cubic CsO4Cl [F-43m]; r2SCAN (remark: without LO-TO splitting); highest phonon wavenumber at q = 0 (without LO–TO splitting) 1060 cm⁻¹
Ag10InSn [C2/m], +3% biaxial strain in the (001) plane, other dimensions held; PBEsol (remark: without LO-TO splitting); highest phonon wavenumber at q = 0 (without LO–TO splitting) 144 cm⁻¹
CdK2SiSe4 [I-42m], constrained to the K2CdSiTe4 lattice; BEEF-vdW (remark: without LO-TO splitting); highest phonon wavenumber at q = 0 (without LO–TO splitting) 366 cm⁻¹
Ni2SrAs2 [I4/mmm], biaxial ε∥ = -1.5%, (100) plane; HSE06 (remark: without LO-TO splitting); highest phonon wavenumber at q = 0 (without LO–TO splitting) 240 cm⁻¹
MoNbZrP3 [R3], constrained to the TaNbMoP3 lattice; HSE06 (remark: without LO-TO splitting); highest phonon wavenumber at q = 0 (without LO–TO splitting) 436 cm⁻¹
Hf2CO [P4/nmm]; SevenNet-0 (machine-learned potential) (remark: without LO-TO splitting); highest phonon wavenumber at q = 0 (without LO–TO splitting) 658 cm⁻¹
NiFeLa2O6 [R-3]; r2SCAN (remark: doubtful; without LO-TO splitting); highest phonon wavenumber at q = 0 (without LO–TO splitting) 590 cm⁻¹
AlPt2TiSr [I-4m2]; MACE-MPA-0 (machine-learned potential) (remark: without LO-TO splitting); highest phonon wavenumber at q = 0 (without LO–TO splitting) 273 cm⁻¹
AcCsSe2 [P6_3/mmc]; r2SCAN (remark: without LO-TO splitting); highest phonon wavenumber at q = 0 (without LO–TO splitting) 168 cm⁻¹
CuSn3O4 [Amm2]; LDA (remark: without LO-TO splitting); highest phonon wavenumber at q = 0 (without LO–TO splitting) 549 cm⁻¹
D019 SnFe3 [P6_3/mmc], biaxial ε∥ = +1.2%, (0001) plane; MACE-MPA-0 (machine-learned potential) (remark: without LO-TO splitting); highest phonon wavenumber at q = 0 (without LO–TO splitting) 174 cm⁻¹
AgHg2Ga [R3m]; HSE06 (remark: without LO-TO splitting); highest phonon wavenumber at q = 0 (without LO–TO splitting) 143 cm⁻¹